Relaxed structures from a DFT study of these cases:
- an O vacancy with added N near the interface of monoclinic HfO2(001) on amorphous SiO2
- an O vacancy near the interface of monoclinic HfO2(001) on amorphous SiO2

They can include metastable forms and reference structures, such as a clean host or a free molecule. Learned potentials proposed many of the starting structures, and made any amorphous part.

A periodic cell (Hf50NO177Si39, charge -1), relaxed in r2SCAN:
267
Lattice="11.4649 0 0 0.1224 11.5557 0 0 0 26.6217" pbc="T T T"
O 3.399 11.298 0.005
O 10.399 1.834 0.068
Hf 4.616 5.699 0.091
O 1.036 6.647 0.064
O 5.835 4.055 0.2
O 2.974 8.603 0.194
O 7.944 8.986 0.191
O 2.729 2.26 0.54
O 0.625 9.209 0.466
O 7.348 0.237 0.632
O 9.539 5.293 0.555
N 6.316 6.534 0.572
Hf 5.583 11.276 0.642
Hf 10.053 9.023 0.948
Hf 0.693 2.213 1.203
Hf 7.525 4.752 1.157
Hf 8.994 0.87 1.391
Hf 4.594 2.965 1.498
Hf 0.176 5.617 1.549
Hf 2.381 10.011 1.544
O 3.678 4.861 1.645
O 8.14 2.78 1.727
O 1.147 0.314 1.751
Hf 6.918 7.979 1.756
O 5.726 9.598 1.796
O 10.63 7.345 1.998
O 5.463 1.393 2.429
O 10.049 10.743 2.369
O 0.931 3.755 2.502
O 10.755 1.784 2.718
O 7.836 6.106 2.673
O 8.653 8.656 2.748
O 3.874 11.012 2.71
O 6.191 4.076 2.771
O 3.189 8.508 2.755
O 1.597 6.254 2.888
O 1.098 9.723 3.229
O 8.121 0.628 3.299
O 3.477 2.821 3.254
O 10.395 5.138 3.279
O 5.846 7.555 3.477
Hf 0.187 0 3.605
Hf 7.144 2.378 3.643
Hf 2.603 4.667 3.671
Hf 9.53 6.95 3.738
Hf 4.784 9.323 3.713
Hf 3.966 1.006 4.06
Hf 10.871 3.377 4.133
Hf 1.776 7.947 4.134
Hf 8.664 10.332 4.071
Hf 6.317 5.69 4.205
O 1.918 0.756 4.416
O 6.652 10.062 4.404
O 8.853 3.094 4.487
O 4.308 5.384 4.485
O 11.232 7.572 4.602
O 5.866 1.343 5.045
O 10.532 10.57 5.041
O 1.324 3.661 5.086
O 8.241 5.943 5.207
O 3.677 8.232 5.233
O 11.14 1.488 5.333
O 4.356 10.727 5.327
O 6.598 3.8 5.37
O 2.068 6.092 5.44
O 8.946 8.409 5.396
O 3.586 2.036 5.924
O 1.368 9.019 5.918
O 8.277 11.306 5.926
O 10.511 4.37 5.989
O 5.96 6.599 6.076
Hf 1.582 1.737 6.269
Hf 8.492 4.073 6.345
Hf 10.855 8.634 6.337
Hf 6.287 10.967 6.258
Hf 3.929 6.365 6.384
Hf 9.908 0.426 6.691
Hf 5.321 2.744 6.702
Hf 0.783 5.071 6.782
Hf 7.719 7.352 6.801
Hf 3.114 9.652 6.753
O 8.964 2.236 7.121
O 4.37 4.527 7.144
O 6.709 9.13 7.091
O 2.147 11.458 7.056
O 11.325 6.868 7.251
O 10.886 10.293 7.649
O 6.219 1.046 7.657
O 1.656 3.358 7.712
O 8.592 5.651 7.817
O 4.008 7.957 7.809
O 4.785 10.527 7.927
O 0.101 1.3 7.95
O 7.019 3.636 7.991
O 9.36 8.202 8.049
O 2.455 5.921 8.059
O 8.835 0.091 8.524
O 4.291 2.429 8.548
O 2.003 9.298 8.517
O 11.17 4.718 8.646
O 6.678 7.042 8.707
Hf 7.918 1.878 8.89
Hf 5.677 8.814 8.935
Hf 1.095 11.121 8.87
Hf 3.334 4.207 8.969
Hf 10.247 6.522 9.075
Hf 4.72 0.596 9.276
Hf 9.396 9.846 9.35
Hf 0.174 2.899 9.366
Hf 7.115 5.208 9.438
Hf 2.511 7.557 9.459
O 2.72 0.245 9.677
O 7.408 9.545 9.723
O 9.645 2.453 9.866
O 5.104 4.895 9.867
O 0.545 7.106 9.939
O 11.273 10.125 10.213
O 6.605 0.837 10.253
O 2.036 3.171 10.308
O 8.973 5.397 10.444
O 4.444 7.734 10.415
O 0.471 0.991 10.55
O 7.342 3.295 10.538
O 5.149 10.231 10.514
O 2.838 5.598 10.651
O 9.704 7.921 10.743
O 4.333 1.615 11.078
O 2.125 8.848 11.122
O 8.984 10.956 11.146
O 11.268 3.864 11.274
Hf 2.331 1.201 11.523
O 6.723 6.11 11.537
Hf 9.23 3.627 11.592
Hf 4.721 5.921 11.633
Hf 7.076 10.45 11.598
Hf 0.133 8.254 11.716
Hf 6.146 2.19 11.79
Hf 10.769 11.529 11.835
Hf 3.87 9.463 11.904
Hf 1.572 4.583 12.034
Hf 8.437 7.017 12.354
O 7.544 8.747 12.366
O 3.051 11.147 12.373
O 5.021 3.841 12.505
O 1.481 6.889 12.592
O 11.024 9.837 12.731
O 9.655 1.645 12.806
O 7.22 0.66 12.885
O 2.55 2.879 12.85
O 4.026 7.721 13.025
O 7.621 3.066 13.053
O 9.377 4.915 13.117
O 5.482 10.486 13.096
O 0.712 0.66 13.156
O 10.503 7.06 13.173
O 3.306 5.393 13.289
Si 4.007 3.078 13.547
O 4.79 1.575 13.619
Si 8.263 1.698 13.647
Si 2.737 6.886 13.604
O 0.507 4.78 13.675
Si 10.613 5.578 13.945
Si 5.05 0.027 14.244
O 1.626 9.828 14.28
O 8.101 6.924 14.35
Si 0.859 11.296 14.473
O 3.875 3.475 15.067
O 2.326 7.403 15.091
O 3.958 11.001 15.104
O 10.822 11.038 15.086
O 8.217 1.669 15.275
O 6.155 0.23 15.399
Si 1.624 8.796 15.544
O 8.973 9.132 15.542
O 10.437 5.397 15.554
O 1.561 0.425 15.717
Si 8.241 7.677 15.745
O 11.534 8.628 15.934
Si 10.371 9.772 16.006
Si 6.905 1.376 16.235
Si 2.926 11.12 16.322
O 6.013 2.735 16.431
O 6.773 7.884 16.375
Si 4.616 3.576 16.482
O 4.775 5.163 16.737
O 2.437 9.604 16.709
O 9.033 6.916 16.976
Si 10.263 5.875 17.083
O 3.569 2.979 17.55
O 10.264 10.289 17.52
O 3.454 0.323 17.584
O 0.151 6.601 17.599
O 7.222 0.774 17.705
O 4.591 7.709 17.651
Si 6.108 8.307 17.765
Si 4.205 6.146 17.899
O 6.336 9.892 17.905
O 2.625 5.995 18.104
O 10.024 4.705 18.23
Si 3.125 1.69 18.401
O 1.549 1.705 18.724
Si 7.061 11.081 18.73
Si 1.219 6.384 18.782
O 6.712 7.633 19.128
Si 10.101 10.57 19.087
O 4.982 5.634 19.222
O 10.78 0.366 19.449
O 8.501 10.687 19.382
O 1.383 7.729 19.641
O 4.032 1.735 19.724
Si 10.725 4.387 19.692
O 0.667 5.194 19.733
Si 0.415 1.468 19.863
O 5.995 11.399 19.901
O 11.041 2.836 19.975
Si 6.18 6.381 19.999
O 10.78 9.374 19.951
O 7.388 5.358 20.265
Si 0.769 8.918 20.526
O 1.838 10.146 20.465
Si 4.851 0.776 20.728
O 9.801 4.85 20.945
O 1.205 1.017 21.226
O 5.512 6.814 21.426
Si 8.315 4.973 21.538
O 5.846 1.67 21.627
Si 2.21 11.244 21.615
O 3.82 11.539 21.574
O 5.288 4.195 21.925
O 0.631 8.462 22.074
O 7.772 3.554 22.176
Si 6.258 2.998 22.419
Si 5.022 5.692 22.48
O 8.18 6.182 22.626
O 3.463 5.708 22.838
O 1.742 10.613 23.046
Si 0.813 9.301 23.458
O 5.878 5.89 23.856
O 5.978 2.627 23.978
Si 7.355 6.559 23.99
O 10.817 9.756 23.953
O 1.575 4.642 24.196
O 10.117 0.652 24.272
Si 3.033 5.237 24.326
O 7.161 8.106 24.34
O 11.134 2.967 24.376
O 8.3 10.361 24.476
O 3.425 1.592 24.584
O 1.449 8.395 24.614
O 10.654 5.497 24.753
Si 9.832 10.715 24.784
Si 4.724 2.528 24.978
O 4.036 4.058 25.014
Si 0.247 4.332 25.032
Si 11.016 1.597 25.184
O 8.125 5.799 25.189
O 3.337 6.416 25.342
Si 7.306 9.399 25.339
O 5.925 10.165 25.649
O 1.064 1.091 25.658
Si 9.607 6.166 25.785
Si 2.696 1.091 25.965
O 9.937 7.703 25.99
Si 1.567 8.101 26.224
O 5.113 1.764 26.375
O 10.009 10.759 26.39
O 0.506 4.035 26.616

A periodic cell (Hf50NO177Si39, charge +3, net moment 2 μB), relaxed in r2SCAN:
267
Lattice="11.4649 0 0 0.1224 11.5557 0 0 0 26.6217" pbc="T T T"
O 10.696 1.691 0.013
O 0.552 4.072 0.054
O 2.831 8.625 0.086
O 7.961 8.833 0.128
O 1.137 6.762 0.227
O 3.544 11.296 0.196
O 6.18 6.299 0.312
O 0.539 9.324 0.431
O 7.37 0.359 0.53
O 9.568 5.191 0.549
N 5.238 7.106 0.486
O 2.853 2.323 0.678
Hf 5.688 11.198 0.709
Hf 10.002 8.987 0.95
Hf 7.628 4.454 1.034
Hf 3.074 6.73 1.105
Hf 9.116 0.752 1.294
Hf 0.78 2.217 1.261
O 8.311 2.751 1.625
Hf 11.466 5.517 1.607
Hf 2.375 10.071 1.568
Hf 4.529 3.167 1.665
Hf 6.972 7.901 1.734
O 1.217 0.302 1.758
O 3.65 4.951 1.894
O 5.907 9.611 1.879
O 10.583 7.317 2.007
O 5.345 1.369 2.249
O 7.774 6.023 2.424
O 10.075 10.655 2.356
O 0.893 3.755 2.576
O 6.243 3.987 2.637
O 3.233 8.298 2.562
O 10.773 1.716 2.686
O 8.573 8.607 2.737
O 1.643 6.258 2.752
O 3.862 10.843 2.803
O 8.094 0.546 3.169
O 1.189 9.704 3.235
O 10.34 5.091 3.272
O 5.815 7.447 3.34
O 3.5 2.834 3.376
Hf 7.136 2.264 3.637
Hf 0.295 11.537 3.656
Hf 2.539 4.637 3.817
Hf 9.493 6.923 3.771
Hf 4.83 9.264 3.767
Hf 3.936 0.94 4.093
Hf 8.639 10.304 4.101
Hf 10.832 3.298 4.197
Hf 6.292 5.615 4.199
Hf 1.728 7.936 4.178
O 1.905 0.725 4.405
O 8.815 2.995 4.447
O 6.638 9.938 4.442
O 4.299 5.322 4.508
O 11.217 7.51 4.576
O 5.861 1.294 4.95
O 10.519 10.535 5.016
O 1.285 3.603 5.139
O 8.192 5.899 5.101
O 3.63 8.221 5.151
O 11.128 1.441 5.313
O 6.569 3.755 5.307
O 4.377 10.69 5.345
O 2.035 6.06 5.393
O 8.943 8.365 5.366
O 3.581 1.941 5.936
O 1.337 8.964 5.909
O 8.248 11.307 5.864
O 10.459 4.337 5.958
O 5.931 6.604 5.991
Hf 1.564 1.692 6.333
Hf 6.265 10.918 6.322
Hf 8.443 4.024 6.362
Hf 3.908 6.325 6.412
Hf 10.819 8.591 6.384
Hf 9.875 0.391 6.735
Hf 5.291 2.72 6.73
Hf 0.735 5.026 6.849
Hf 7.68 7.324 6.816
Hf 3.09 9.623 6.789
O 2.118 11.406 7.044
O 8.942 2.208 7.107
O 4.36 4.507 7.136
O 6.713 9.11 7.103
O 11.303 6.832 7.239
O 6.182 1.011 7.623
O 10.855 10.245 7.636
O 1.633 3.301 7.724
O 8.547 5.615 7.745
O 3.988 7.919 7.766
O 0.069 1.25 7.94
O 4.758 10.481 7.935
O 6.983 3.591 7.963
O 2.423 5.874 8.035
O 9.326 8.161 8.03
O 8.779 0.043 8.492
O 4.274 2.413 8.538
O 1.978 9.261 8.507
O 11.134 4.677 8.621
O 6.637 7.003 8.656
Hf 7.884 1.847 8.919
Hf 1.065 11.082 8.91
Hf 3.308 4.182 9.014
Hf 5.644 8.783 8.98
Hf 10.203 6.493 9.108
Hf 4.669 0.574 9.311
Hf 0.138 2.86 9.409
Hf 9.351 9.799 9.395
Hf 7.071 5.181 9.461
Hf 2.47 7.524 9.504
O 2.676 0.239 9.665
O 7.365 9.506 9.736
O 9.608 2.408 9.851
O 5.069 4.865 9.868
O 0.507 7.056 9.941
O 6.566 0.827 10.245
O 11.24 10.108 10.209
O 2.01 3.159 10.316
O 8.951 5.339 10.368
O 4.42 7.716 10.394
O 7.307 3.272 10.527
O 5.111 10.219 10.525
O 0.435 0.972 10.552
O 2.815 5.591 10.655
O 9.665 7.905 10.719
O 4.291 1.602 11.075
O 2.098 8.809 11.116
O 8.95 10.942 11.134
O 11.231 3.832 11.262
O 6.699 6.091 11.502
Hf 2.285 1.202 11.565
Hf 9.189 3.597 11.604
Hf 7.033 10.458 11.629
Hf 4.688 5.894 11.671
Hf 0.087 8.223 11.742
Hf 6.102 2.182 11.817
Hf 3.846 9.45 11.933
Hf 10.735 11.519 11.866
Hf 1.531 4.577 12.075
O 3.002 11.122 12.34
Hf 8.362 7.02 12.434
O 7.485 8.753 12.377
O 4.986 3.85 12.505
O 1.439 6.861 12.607
O 10.983 9.81 12.718
O 9.62 1.649 12.791
O 7.197 0.659 12.882
O 2.527 2.881 12.871
O 7.591 3.059 13.046
O 4 7.67 12.999
O 0.699 0.662 13.146
O 9.307 4.942 13.067
O 5.434 10.512 13.104
O 10.439 7.063 13.183
O 3.253 5.371 13.303
O 4.769 1.596 13.619
Si 3.981 3.102 13.588
Si 2.699 6.874 13.627
Si 8.236 1.696 13.664
O 0.421 4.758 13.661
Si 10.537 5.57 13.946
Si 5.033 0.05 14.279
O 1.61 9.853 14.28
O 7.987 6.924 14.38
Si 0.853 11.324 14.495
O 10.797 11.063 15.043
O 3.872 3.523 15.097
O 2.305 7.434 15.09
O 3.926 11.049 15.12
O 8.209 1.678 15.281
O 6.154 0.254 15.406
O 8.981 9.117 15.425
O 10.321 5.374 15.529
Si 1.611 8.832 15.56
O 1.539 0.456 15.736
Si 8.196 7.721 15.763
O 11.523 8.676 15.953
Si 10.333 9.795 15.964
Si 6.895 1.405 16.257
O 6.012 2.767 16.414
O 6.77 8.047 16.42
Si 2.908 11.16 16.358
Si 4.625 3.614 16.519
O 2.428 9.637 16.719
O 4.822 5.19 16.801
O 8.996 6.945 16.968
Si 10.202 5.871 17.062
O 0.127 6.56 17.518
O 10.12 10.324 17.457
O 3.43 0.363 17.617
O 3.579 3.01 17.582
O 4.559 7.762 17.622
O 7.191 0.835 17.736
Si 6.038 8.432 17.791
Si 4.199 6.202 17.913
O 2.616 6.012 18.042
O 6.182 10.025 17.966
O 9.966 4.7 18.198
Si 3.091 1.736 18.428
O 1.508 1.746 18.716
Si 1.194 6.352 18.705
Si 6.996 11.165 18.781
Si 10.019 10.588 19.033
O 6.632 7.797 19.176
O 4.925 5.777 19.3
O 10.741 0.359 19.383
O 8.436 10.712 19.393
Si 10.706 4.377 19.635
O 0.67 5.142 19.643
O 1.315 7.695 19.582
Si 0.352 1.471 19.82
O 3.95 1.781 19.788
O 10.713 9.369 19.859
O 10.965 2.825 19.965
Si 6.133 6.538 20.045
O 6.007 11.554 20.005
O 7.384 5.559 20.275
Si 0.687 8.893 20.428
O 1.779 10.104 20.433
Si 4.765 0.838 20.803
O 9.814 4.905 20.889
O 1.118 0.987 21.198
Si 8.329 5.017 21.455
O 5.519 6.93 21.518
Si 2.127 11.219 21.56
O 3.731 11.531 21.597
O 5.623 1.746 21.839
O 7.729 3.571 21.947
O 5.214 4.312 22.024
O 0.493 8.434 21.989
Si 6.242 3.109 22.399
Si 5.021 5.823 22.573
O 8.288 6.098 22.702
O 1.623 10.579 23.006
O 3.544 6.04 23.16
Si 0.701 9.263 23.345
O 5.948 5.905 23.92
O 6.349 2.887 24.035
Si 7.413 6.538 23.98
O 10.731 9.638 24.003
O 10.41 0.57 24.287
O 1.629 4.899 24.337
O 7.288 8.113 24.281
O 11.427 2.917 24.37
Si 3.166 5.273 24.533
O 1.344 8.332 24.53
O 8.291 10.463 24.499
O 3.969 3.859 24.686
O 10.613 5.358 24.762
Si 9.852 10.729 24.772
Si 0.344 4.331 25.046
Si 11.371 1.521 25.123
Si 5.232 3.005 25.158
O 8.094 5.844 25.32
Si 7.337 9.393 25.268
O 1.506 1.141 25.517
O 4.51 1.537 25.52
O 5.953 10.078 25.706
Si 9.633 6.102 25.776
O 3.433 6.05 25.893
O 10.094 7.601 26.03
Si 3.033 1.153 26.147
Si 1.342 8.238 26.12
O 9.917 10.759 26.413
O 5.885 3.527 26.6

A periodic cell (Hf50NO177Si39, charge +1), relaxed in r2SCAN:
267
Lattice="11.4649 0 0 0.1224 11.5557 0 0 0 26.6217" pbc="T T T"
O 10.692 1.716 0.017
O 0.566 4.045 0.084
O 7.962 8.823 0.134
O 1.167 6.686 0.205
O 2.873 8.573 0.168
O 3.542 11.241 0.172
O 6.316 6.172 0.443
O 0.566 9.272 0.484
O 7.359 0.278 0.592
O 9.586 5.208 0.565
O 2.857 2.235 0.688
Hf 5.658 11.144 0.755
Hf 7.616 4.563 1.021
Hf 9.975 8.977 0.97
Hf 3.328 6.677 1.157
Hf 9.087 0.79 1.319
Hf 0.786 2.208 1.275
N 5.349 6.452 1.536
O 8.249 2.735 1.628
Hf 0.084 5.548 1.617
Hf 2.387 10.038 1.597
Hf 4.514 3.193 1.663
Hf 6.886 7.791 1.688
O 1.204 0.276 1.759
O 3.234 4.713 1.773
O 5.813 9.512 1.832
O 10.6 7.313 1.995
O 5.318 1.363 2.253
O 10.083 10.672 2.37
O 7.863 5.989 2.513
O 0.859 3.723 2.615
O 6.214 3.993 2.617
O 3.277 8.293 2.639
O 10.765 1.714 2.691
O 8.591 8.617 2.713
O 1.646 6.293 2.813
O 3.883 10.862 2.785
O 8.127 0.58 3.205
O 10.391 5.125 3.308
O 1.211 9.706 3.273
O 3.565 2.857 3.456
Hf 7.129 2.298 3.593
Hf 0.285 11.532 3.644
Hf 9.467 6.937 3.748
O 6.14 7.671 3.683
Hf 2.502 4.613 3.802
Hf 4.863 9.258 3.787
Hf 3.947 0.936 4.075
Hf 6.256 5.684 4.079
Hf 8.639 10.291 4.063
Hf 10.811 3.314 4.181
Hf 1.736 7.924 4.185
O 1.901 0.754 4.388
O 8.798 3.035 4.433
O 4.252 5.466 4.371
O 6.622 10.157 4.371
O 11.202 7.555 4.571
O 5.856 1.318 4.962
O 10.523 10.529 5.025
O 8.188 5.911 5.121
O 1.263 3.594 5.157
O 3.638 8.22 5.189
O 11.113 1.437 5.31
O 6.536 3.777 5.266
O 4.357 10.688 5.347
O 2.009 6.049 5.416
O 8.911 8.385 5.359
O 1.336 8.946 5.946
O 8.264 11.272 5.896
O 3.574 1.898 5.97
O 10.443 4.33 5.978
O 5.915 6.49 6.053
Hf 1.557 1.697 6.308
Hf 8.406 4.058 6.314
Hf 6.271 10.956 6.286
Hf 3.904 6.338 6.381
Hf 10.801 8.605 6.355
Hf 9.869 0.403 6.71
Hf 5.287 2.731 6.676
Hf 0.718 5.032 6.827
Hf 7.647 7.317 6.762
Hf 3.086 9.629 6.775
O 6.646 9.095 7.034
O 2.081 11.399 7.03
O 8.907 2.216 7.078
O 4.267 4.472 7.058
O 11.272 6.834 7.228
O 6.183 1.032 7.618
O 10.844 10.257 7.644
O 1.618 3.311 7.729
O 8.537 5.627 7.755
O 3.975 7.92 7.775
O 0.061 1.268 7.938
O 6.957 3.622 7.933
O 4.749 10.505 7.93
O 2.411 5.891 8.04
O 9.307 8.179 8.016
O 8.792 0.074 8.507
O 4.292 2.437 8.542
O 1.988 9.282 8.525
O 11.128 4.695 8.635
O 6.645 7.034 8.665
Hf 7.874 1.868 8.876
Hf 5.634 8.796 8.941
Hf 1.054 11.092 8.887
Hf 3.291 4.183 8.974
Hf 10.189 6.509 9.075
Hf 4.669 0.591 9.277
Hf 0.132 2.871 9.383
Hf 7.066 5.198 9.419
Hf 9.351 9.816 9.358
Hf 2.466 7.528 9.472
O 2.669 0.265 9.646
O 7.357 9.546 9.691
O 9.597 2.439 9.834
O 5.056 4.905 9.822
O 0.493 7.086 9.921
O 6.563 0.834 10.229
O 11.235 10.109 10.208
O 2.003 3.165 10.309
O 8.935 5.368 10.382
O 4.41 7.728 10.388
O 0.425 0.979 10.545
O 7.291 3.289 10.499
O 5.104 10.226 10.508
O 2.8 5.594 10.642
O 9.651 7.917 10.714
O 4.288 1.599 11.069
O 2.089 8.817 11.116
O 8.944 10.938 11.132
O 11.224 3.841 11.259
Hf 2.283 1.204 11.537
O 6.687 6.095 11.497
Hf 9.181 3.618 11.573
Hf 4.68 5.91 11.63
Hf 7.025 10.462 11.591
Hf 11.55 8.239 11.716
Hf 6.099 2.189 11.78
Hf 10.727 11.518 11.846
Hf 3.836 9.454 11.905
Hf 1.528 4.578 12.045
O 7.468 8.747 12.337
O 2.995 11.13 12.332
Hf 8.366 7.022 12.381
O 4.977 3.851 12.473
O 1.432 6.872 12.593
O 10.982 9.818 12.722
O 9.613 1.647 12.779
O 7.183 0.664 12.865
O 2.518 2.881 12.858
O 7.582 3.066 13.02
O 3.997 7.685 12.99
O 0.682 0.664 13.145
O 9.309 4.934 13.071
O 5.432 10.51 13.087
O 10.439 7.064 13.16
O 3.255 5.378 13.279
O 4.764 1.599 13.61
Si 8.226 1.703 13.633
Si 3.977 3.105 13.554
Si 2.697 6.878 13.599
O 0.432 4.767 13.652
Si 10.544 5.575 13.925
Si 5.027 0.051 14.251
O 1.607 9.851 14.271
O 8.003 6.939 14.353
Si 0.843 11.318 14.481
O 3.878 3.534 15.066
O 2.311 7.426 15.075
O 3.929 11.042 15.104
O 10.801 11.053 15.07
O 8.193 1.69 15.256
O 6.142 0.253 15.391
O 10.347 5.388 15.52
Si 1.611 8.82 15.539
O 8.974 9.124 15.457
O 1.539 0.452 15.72
Si 8.197 7.711 15.744
O 11.523 8.647 15.928
Si 10.345 9.777 15.976
Si 6.887 1.405 16.232
Si 2.905 11.149 16.334
O 5.997 2.762 16.415
O 6.765 8.017 16.406
Si 4.607 3.609 16.495
O 2.422 9.628 16.703
O 4.796 5.184 16.791
O 8.991 6.931 16.957
Si 10.208 5.871 17.053
O 3.548 2.997 17.541
O 0.12 6.574 17.539
O 10.175 10.271 17.489
O 3.425 0.348 17.601
O 4.558 7.76 17.615
O 7.203 0.827 17.709
Si 6.043 8.42 17.776
Si 4.195 6.201 17.91
O 6.2 10.014 17.939
O 2.611 6.027 18.063
O 9.975 4.693 18.186
Si 3.086 1.723 18.404
O 1.506 1.73 18.71
Si 1.187 6.36 18.725
Si 7.006 11.16 18.755
Si 10.035 10.568 19.055
O 6.633 7.794 19.165
O 4.942 5.766 19.279
O 10.743 0.352 19.391
O 8.443 10.705 19.374
Si 10.701 4.371 19.633
O 0.666 5.135 19.646
O 1.298 7.692 19.617
O 3.963 1.784 19.749
Si 0.359 1.462 19.826
O 10.712 9.371 19.926
O 10.97 2.818 19.956
Si 6.136 6.536 20.043
O 6.009 11.55 19.97
O 7.394 5.57 20.277
O 1.786 10.102 20.446
Si 0.695 8.891 20.485
Si 4.78 0.85 20.775
O 9.806 4.894 20.881
O 1.131 0.984 21.198
Si 8.329 5.038 21.475
O 5.502 6.937 21.497
Si 2.147 11.219 21.572
O 3.749 11.543 21.568
O 5.647 1.767 21.782
O 7.715 3.601 21.97
O 5.19 4.322 21.993
O 0.541 8.437 22.044
Si 6.22 3.13 22.402
Si 5.02 5.831 22.571
O 8.313 6.134 22.696
O 1.674 10.584 23.02
O 3.558 6.079 23.171
Si 0.752 9.272 23.409
O 5.987 5.88 23.877
O 6.289 2.874 24.02
Si 7.432 6.547 23.996
O 10.777 9.681 24.014
O 10.383 0.607 24.297
O 7.282 8.119 24.277
O 0.062 2.931 24.379
O 1.665 5.017 24.445
O 8.316 10.447 24.512
Si 3.22 5.36 24.593
O 1.397 8.361 24.594
O 3.953 3.906 24.678
O 10.625 5.33 24.78
Si 9.87 10.743 24.801
Si 11.372 1.536 25.137
Si 5.161 2.974 25.148
Si 0.391 4.35 25.09
O 8.123 5.836 25.308
Si 7.346 9.387 25.295
O 4.4 1.509 25.38
O 1.478 1.075 25.516
O 5.958 10.083 25.702
Si 9.659 6.105 25.792
O 3.631 6.177 25.887
O 10.1 7.612 26.012
Si 3.008 1.095 26.132
Si 1.388 8.178 26.195
O 9.952 10.762 26.43
O 5.805 3.424 26.595
